| Crystal | Space group | Functional | Remark | Result |
|---|---|---|---|---|
| monoclinic La4PdPTe2 | P2/m, monoclinic | r2SCAN+rVV10 | - | elastic constant C44 37.9 GPa; elastic constant C55 29.1 GPa; elastic constant C66 23.9 GPa; elastic constant C15 -0.1 GPa; elastic constant C25 4.9 GPa; elastic constant C35 1.1 GPa |
| CaBi2S4 | R-3m | r2SCAN+rVV10 | - | elastic constant C11 97.9 GPa; elastic constant C12 28.0 GPa; elastic constant C13 21.1 GPa; elastic constant C33 42.6 GPa; elastic constant C44 19.8 GPa; elastic constant C14 9.0 GPa |
| kurgantaite (SrCaB5O9Cl·H2O) | - | r²SCAN | - | elastic constant C44 29.4 GPa; elastic constant C55 63.3 GPa; elastic constant C66 62.4 GPa; elastic constant C14 1.7 GPa; elastic constant C15 -5.0 GPa; elastic constant C16 -9.7 GPa |
| monoclinic Ba2Ir2Ga2B | C2/m, monoclinic | r²SCAN | - | elastic constant C11 99.3 GPa; elastic constant C12 22.9 GPa; elastic constant C13 27.8 GPa; elastic constant C22 117 GPa; elastic constant C23 35.6 GPa; elastic constant C33 54.8 GPa |
| monoclinic BiCu2F6 | C2/m, monoclinic | r²SCAN | - | elastic constant C44 23.2 GPa; elastic constant C55 22.4 GPa; elastic constant C66 2.2 GPa; elastic constant C15 1.0 GPa; elastic constant C25 9.5 GPa; elastic constant C35 1.5 GPa |
| Ca2BiZrO6 | R3 | r²SCAN | - | elastic constant C11 238 GPa; elastic constant C12 112 GPa; elastic constant C13 86.8 GPa; elastic constant C33 157 GPa; elastic constant C44 61.3 GPa; elastic constant C14 1.3 GPa |
| Ba4RhAg | C2/c | r2SCAN+rVV10 | - | elastic constant C11 32.1 GPa; elastic constant C12 9.0 GPa; elastic constant C13 18.9 GPa; elastic constant C22 24.8 GPa; elastic constant C23 2.6 GPa; elastic constant C33 26.6 GPa |
| cubic MnCoPtAl | F-43m, cubic | r²SCAN | - | elastic constant C11 254 GPa; elastic constant C12 153 GPa; elastic constant C44 129 GPa |
| monoclinic Li2In2GeS6 | Cc, monoclinic | r²SCAN | - | elastic constant C46 -1.7 GPa |
| monoclinic AgB2PO6 | C2/c, monoclinic | r2SCAN+rVV10 | - | elastic constant C46 -6.0 GPa |
| triclinic C7H3OClF2 | P-1, triclinic | r2SCAN+rVV10 | - | elastic constant C11 32.2 GPa; elastic constant C12 4.5 GPa; elastic constant C13 8.8 GPa; elastic constant C22 19.0 GPa; elastic constant C23 4.1 GPa; elastic constant C33 38.6 GPa |
| strontium bromapatite (Sr5(PO4)3Br) | - | r²SCAN | - | elastic constant C11 112 GPa; elastic constant C12 33.7 GPa; elastic constant C13 55.2 GPa; elastic constant C33 159 GPa; elastic constant C44 40.4 GPa |
| monoclinic SnH5C2PO3 | Cc, monoclinic | r2SCAN+rVV10 | - | elastic constant C46 4.5 GPa |
| orthorhombic EuHgSnS4 | Ama2, orthorhombic | r2SCAN+rVV10 | - | elastic constant C11 68.1 GPa; elastic constant C12 22.5 GPa; elastic constant C13 30.3 GPa; elastic constant C22 57.7 GPa; elastic constant C23 29.1 GPa; elastic constant C33 110 GPa |
| TaPd8Al2 | Immm | r²SCAN | - | elastic constant C44 78.3 GPa; elastic constant C55 88.2 GPa; elastic constant C66 87.8 GPa |
| Hf2NbAg | P4/mmm | r²SCAN | elastically unstable | elastic constant C11 141 GPa; elastic constant C12 144 GPa; elastic constant C13 106 GPa; elastic constant C33 130 GPa; elastic constant C44 67.2 GPa; elastic constant C66 50.8 GPa |
| cubic CaScPdPt | F-43m, cubic | r²SCAN | - | elastic constant C11 141 GPa; elastic constant C12 80.5 GPa; elastic constant C44 32.2 GPa |
| tetragonal La2Pd3AgAs4 | P-4m2, tetragonal | r²SCAN | - | elastic constant C11 148 GPa; elastic constant C12 80.5 GPa; elastic constant C13 90.9 GPa; elastic constant C33 147 GPa; elastic constant C44 41.3 GPa; elastic constant C66 25.2 GPa |
| monoclinic RbB3N2H12 | P2_1/c, monoclinic | r²SCAN | - | elastic constant C11 25.1 GPa; elastic constant C12 9.8 GPa; elastic constant C13 9.3 GPa; elastic constant C22 16.7 GPa; elastic constant C23 7.9 GPa; elastic constant C33 29.5 GPa |
| orthorhombic Sr4Ag3Ga | Pmm2, orthorhombic | r²SCAN | - | elastic constant C44 18.7 GPa; elastic constant C55 15.7 GPa; elastic constant C66 19.5 GPa |
| monoclinic Ni2RhIr | Cm, monoclinic | r²SCAN | - | elastic constant C44 153 GPa; elastic constant C55 105 GPa; elastic constant C66 111 GPa; elastic constant C15 16.8 GPa; elastic constant C25 16.4 GPa; elastic constant C35 -54.6 GPa |
| tetragonal Ba2CuTe2F2 | P-4m2, tetragonal | r2SCAN+rVV10 | - | elastic constant C11 92.2 GPa; elastic constant C12 36.5 GPa; elastic constant C13 40.1 GPa; elastic constant C33 49.4 GPa; elastic constant C44 32.5 GPa; elastic constant C66 29.2 GPa |
| tetragonal NiCu6Zn | P4/mmm, tetragonal | r²SCAN | - | elastic constant C11 266 GPa; elastic constant C12 78.5 GPa; elastic constant C13 145 GPa; elastic constant C33 204 GPa; elastic constant C44 93.9 GPa; elastic constant C66 27.5 GPa |
| triclinic YMnW2O8 | P-1, triclinic | r2SCAN+U | - | elastic constant C44 40.0 GPa; elastic constant C55 59.4 GPa; elastic constant C66 55.4 GPa; elastic constant C14 -2.4 GPa; elastic constant C15 1.2 GPa; elastic constant C16 2.5 GPa |